Computed values

zero-bias MIM junction of FE Hf₀.₅Zr₀.₅O₂(001) (Pca2_1) with W(110) on both sides, 10 cation planes thick, ordered alloy, bcc W strained to fit the film, abrupt single-domain model, polarization counted from cubic fluorite, at the interface that the polarization points toward
functional: r²SCAN+rVV10
remark: not checked against measurements
areal density of contacts between hafnium in the film and tungsten in the electrode: 15.1 per nm²
min. contact length (film Hf to electrode W): 2.85 angstrom
average Hf(film)–W(electrode) bond length: 3.30 angstrom

clean (110)-oriented RuAl surface, Cl atom (bonded to Si, and to Ru of the surface; one of 2 alike) of intact adsorbed SiCl4, surface coverage 1.00 nm⁻²
functional: RPBE ΔSCF on r²SCAN+rVV10 geometries
remark: its lab check passed, but had no case like this; at best metastable, as a reacted form is lower
binding energy Eb of the chlorine 2p3/2 level with respect to the Fermi energy after calibration to one experimental line: 200.62 eV

MoH₂F₂ → MoH₂F + F (gas phase)
functional: PBE0-D3(BJ)//ωB97X-D3(BJ)
remark: not checked against measurements; a ground state's spin is unsure
bond dissociation energy at 0 K: 5.25 eV

free pair of neutral sodium and gallium atoms, energetically most favorable electronic state identified
functional: scalar-relativistic r²SCAN
HOMO energy at 0.15 Å: -3.52 eV
HOMO energy at 0.2 Å: -3.86 eV
HOMO energy at 0.25 Å: -3.14 eV
HOMO energy at 0.3 Å: -3.14 eV
HOMO energy at 0.35 Å: -3.44 eV
HOMO energy at 0.4 Å: -4.21 eV